VHf₂N₂ (C2/m) / DFT-r2SCAN / V–neighbour distance averaged over the 3 closest atoms: 2.005 angstrom